DFT results

With Meep, on r2SCAN, we obtain for Hf3Sb (hafnium antimonide) (space group I-4) a wire-grid polarizer extinction ratio at 365 nm of 25.8 dB and a wire-grid transmission for the passed polarisation at 365 nm of 65 %. With r2SCAN, we obtain for the Au-Hg-Ga compound Au2HgGa2 (space group P6_3/mmc) a ΔE_f of -0.13 eV/atom.